Calculated properties

According to DFT (r2SCAN), ZrTi2 [Cmcm] has a bulk resistivity times mean free path along the axis where the product is largest of 20.9 ×10⁻¹⁶ Ω m².

At the DFT (r2SCAN) level, Sc5HfC4 [C2/m] shows a bulk resistivity times mean free path along the axis where the product is largest of 107 ×10⁻¹⁶ Ω m² and a charge-current spin polarization P_j of 8 %.

According to DFT (r2SCAN), LaCuAsP [I4/mmm] has a bulk resistivity times mean free path along the axis where the product is largest of 406 ×10⁻¹⁶ Ω m².

At the DFT (r2SCAN) level, Ni3Pt [Pmmm] shows a bulk resistivity times mean free path along the axis where the product is largest of 7.02 ×10⁻¹⁶ Ω m² and a charge-current spin polarization P_j of 27 %.